- C15 Ni<sub>2</sub>Ca (Fd-3m, No. 227), (110) face, top layer a half layer of Ni, then CaNi: r2SCAN surface relaxation Δz of the outer Ni atoms (relative to the slab center, outward positive) -0.29 angstrom
- ErSF (P4/nmm, No. 129), (001) face, top layer S, then Er: r2SCAN surface relaxation Δz of the outer S atoms (relative to the slab center, outward positive) 0.09 angstrom
- Ca2P2S6 (P21/c), (011) surface, ending in CaS over 4 S: r2SCAN surface relaxation Δz of the outer Ca atoms (relative to the slab center, outward positive) -0.60 angstrom, surface relaxation Δz of the outer S atoms (relative to the slab center, outward positive) 0.06 angstrom
- Sc4AsTe4 (C2/m), (001) surface, ending in Te over Sc and Te: r2SCAN+rVV10 surface relaxation Δz of the outer Te atoms (relative to the slab center, outward positive) 0.04 angstrom
- CoK<sub>2</sub>Cl<sub>4</sub> (P2<sub>1</sub>/c, No. 14), (001) face, top layer K, then Cl: r2SCAN+U+rVV10 surface relaxation Δz of the outer K atoms (relative to the slab center, outward positive) -0.46 angstrom
- Ge2Te2S (Cmc21), (010) surface, ending in Te over Ge: r2SCAN+rVV10 surface relaxation Δz of the outer Te atoms (relative to the slab center, outward positive) -0.09 angstrom
- pyroxene NaGe<sub>2</sub>VO<sub>6</sub>, (100) face, top layer a half layer of NaV, then O: r2SCAN+U surface relaxation Δz of the outer Na atoms (relative to the slab center, outward positive) -0.11 angstrom, surface relaxation Δz of the outer V atoms (relative to the slab center, outward positive) -1.10 angstrom
- scheelite-type TcKO<sub>4</sub>, (001) face, top layer 2 O, then KTc: r2SCAN surface relaxation Δz of the outer O atoms (relative to the slab center, outward positive) -0.04 angstrom
- InMgCa<sub>3</sub> (Cmcm, No. 63), (001) face, top layer InMgCa3, then InMgCa3: r2SCAN surface relaxation Δz of the outer Mg atoms (relative to the slab center, outward positive) -0.03 angstrom, surface relaxation Δz of the outer In atoms (relative to the slab center, outward positive) -0.17 angstrom
- SrTaF7 (P21/m), (001) surface, ending in half a plane of F over half a plane of F and TaF2: r2SCAN surface relaxation Δz of the outer F atoms (relative to the slab center, outward positive) -0.06 angstrom
- GaTa<sub>2</sub>C MAX phase (P6<sub>3</sub>/mmc, No. 194), (10-10) face, top layer a half layer of C, then Ta<sub>2</sub>Ga: r2SCAN surface relaxation Δz of the outer C atoms (relative to the slab center, outward positive) -0.13 angstrom
- Ti2Pt2GaBi (I-42d), (101) surface, ending in half a plane of Pt over TiBi: r2SCAN surface relaxation Δz of the outer Pt atoms (relative to the slab center, outward positive) -0.34 angstrom
- GaCd<sub>2</sub>AgSe<sub>4</sub> (I-42m, No. 121), (101) face, top layer a half layer of Ag, then Se: r2SCAN+rVV10 surface relaxation Δz of the outer Ag atoms (relative to the slab center, outward positive) -1.11 angstrom
- BaIn2 (Imma), (101) surface, ending in Ba over 2 In: r2SCAN surface relaxation Δz of the outer Ba atoms (relative to the slab center, outward positive) -0.13 angstrom
- Hf<sub>5</sub>S<sub>8</sub> (C2/m, No. 12), (20-1) face, top layer a half layer of Hf, then 4 S: r2SCAN surface relaxation Δz of the outer Hf atoms (relative to the slab center, outward positive) -0.44 angstrom
- MgNb2O4 (Pbcm), (010) surface, ending in half a plane of Mg over 2 O, 2 Nb, 2 O, Mg and 2 O: r2SCAN surface relaxation Δz of the outer Mg atoms (relative to the slab center, outward positive) -0.32 angstrom